r²SCAN gives ScNi6As4 (P-6m2) a V/N of 13.3 Å³/atom.
r2SCANh gives Al2GeS (I-42d) a theoretical minimum direct energy gap of 2.29 eV, a theoretical band gap in the presence of spin-orbit coupling of 1.91 eV, a crystallographic density D_x of 3.02 g/cm^3 and an energy above the lowest-energy combination of other phases of 39 meV atom⁻¹.
r²SCAN predicts that BaTiV2O8 (P-3m1) has a K_0 of 77 GPa.
r²SCAN predicts that interstitial H in Ca2Pd2Al (C2/c) has a binding energy of a single interstitial H atom of 0.20 eV, an excess volume of the cell with one added H atom over the pristine cell of 5.7 Å3 and a Δμ_tot of the cell upon incorporation of a single H atom of 0.00 μB.
r2SCAN+rVV10 predicts that the BaLaZnTe3(001) surface (Pnma) has an ionization potential (IP) of 3.59 eV.
r²SCAN gives CaAs2O6 (P-31m) an enthalpy of formation of -1.94 eV/atom.
r²SCAN predicts that the BiInTa2O8(21-1) surface (P2/c) has a γ_surf of 0.81 J/m^2.
HSE06 gives Bi4ZnO9 (P2/c) a V/N of 14.4 Å³/atom.
r²SCAN predicts that HfAl2 (Fd-3m) has an rms Fermi velocity of 3.73 10⁵ m/s, an ω_p (E ∥ a) of 2.23 eV, a b-axis plasma frequency of 2.23 eV and a c-axis plasma frequency of 2.23 eV.
r²SCAN gives Cs2LiVO4 (Cmc21) a shear modulus of elasticity of 12 GPa and a Young modulus of 32 GPa.
r²SCAN gives PbLa2O2 (I4/mmm) a V/N of 24.3 Å³/atom.
the study of a defect (r2SCAN, against HSE06's band edges) predicts that magnesium-site copper (Cu_Mg) in ordered Mg0.25Zn0.75Se (P-43m) has a defect formation enthalpy at mid-gap E_F under the growth conditions most favourable to the defect of 0.23 eV.